r2SCAN ΔSCF on r2SCAN+rVV10 geometries run on ZrO₂(-111) (monoclinic, hydroxylated, bridging OH at 4.5 nm⁻²), surface Zr atom (bonded to 7 O, and to O of the adsorbate; 1.2 Å below the adsorbate-free surface's top heavy atom) beside intact adsorbed dicobalt hexacarbonyl tert-butylacetylene, adsorbed at a surface density of 0.75 × 10¹⁴ per cm² (remark: its lab check passed, but had no case like this; at best metastable, as a reacted form is lower; less sure, as electrons probably drifted into a level that the hole pulls down; less sure for a transition metal in a compound) finished: Zr 3d5/2 chemical shift referenced to the substrate's own Zr 3d5/2 line = 0.51 eV, core-hole screening contribution to the Zr 3d5/2 BE shift relative to the substrate signal = 0.02 eV
r²SCAN run on amorphous gallium zinc oxide with an atomic Ga:Zn ratio of 2:1, 12 O atoms (those within 4 Å of the defect) at an O vacancy holding one H (charge +1; as H on metal; the missing O was bonded to 3 Ga; nearest metals Ga at 1.6 Å, Ga at 2.2 Å, Ga at 2.7 Å, Zn at 3.2 Å and Ga at 3.5 Å) (remark: not checked against measurements; a learned potential made the glass; without the cell's charged background, about 0.2 eV higher per unit of positive charge) finished: average initial-state O 1s BE shift vs. the same atoms in the defect-free cell = -0.08 eV
LAK on r2SCAN geometries run on In-Ga-Zn oxide (amorphous, 3:2:1 metal atomic ratio), In atom (bonded to 5 O and 1 H; to 6 O without the defect; 2.36 Å from the defect) at an O vacancy holding one H (charge +1; as H on metal; the missing O was bonded to 3 In; nearest metals In at 2.0 Å, In at 2.5 Å, In at 3.2 Å, In at 3.3 Å and Ga at 3.5 Å) (remark: such values missed their lab check, which had only other elements; a learned potential made the glass) finished: ¹¹⁵In nuclear quadrupole coupling constant (C_Q) = 222 MHz
r2SCAN+rVV10 run on a shorted capacitor of polar (Pca21) Hf0.5Zr0.5O2 (001) between ZrN(001) electrodes, 8 cation planes thick, ordered alloy, rock-salt ZrN strained to fit the film, abrupt single-domain model, polarization counted from cubic fluorite (remark: not checked against measurements) finished: electric field in the film perpendicular to the interfaces (positive in the polarisation direction) = 0.0 MV/cm
RPBE//rev-vdW-DF2 run on EtCpH adsorbed on Ir(100), EtCpH: 1-ethylcyclopentadiene (remark: the same calculation in rev-vdW-DF2 missed its lab check) finished: binding energy to the surface (negative if bound) = -1.29 eV, formation energy relative to CH₄(g) and H₂(g) = 6.66 eV
harmonic transition-state theory on rev-vdW-DF2 run on formation of NiCl* and Cl* from NiCl₂* on the Al/Ni-terminated NiAl(110) slab at an initial coverage of 22.4 Ni* per nm², in-plane cell area 0.94 nm² (remark: this method missed its lab check on clean surfaces' barriers; the saddle has no imaginary mode on a rigid slab; the surface itself rearranges; the program warned about an electronic state; the layer rearranges into a higher form than its reference, and a lower one may exist; the saddle is mainly another motion than the bond's breaking) finished: log10 of the reactive uptake coefficient per gas-surface collision at T = 300 °C = 0.0
r2SCAN molecular dynamics run on initially bare α-Al2O3(0001), then modified (O replaced by 2 Cl: 2.9 per nm²), recoil ejection of AlCl from the surface, kick along the outward normal to the group fragment of 1 Al and 1 Cl as a whole, which has 2 Al-O and 2 Al-Cl bonds to the surface and whose Al lies 1.64 Å below the highest atom, 1.37 nm² cell at 0 K, one trajectory after a recoil of 9.496 eV, the departing fragment being the kicked atoms with any ligands that hung on them, less any that have broken away (remark: may be off, as the trajectory didn't conserve energy well) finished: restoring force on the departing fragment at 9.61 fs = 4.51 eV/Å, restoring force on the departing fragment at 21.25 fs = 3.76 eV/Å, restoring force on the departing fragment at 34.69 fs = 2.09 eV/Å, restoring force on the departing fragment at 48.77 fs = 1.53 eV/Å, restoring force on the departing fragment at 64.82 fs = 1.29 eV/Å, restoring force on the departing fragment at 84.37 fs = 1.07 eV/Å
HSE06 run on zincite (ZnO), hydrogen interstitial adjacent to a silver-on-zinc substitution, charge +1, spin 1/2, about Cs symmetry, nucleus: O with 3 Zn at 1.94 to 2.01 Å and 1 Ag at 2.02 Å, 2.02 Å from the atom with the most spin, mean of 2 alike (remark: sensitive to the k-mesh) finished: PAW-sphere p spin population of the atom = 0.126 electrons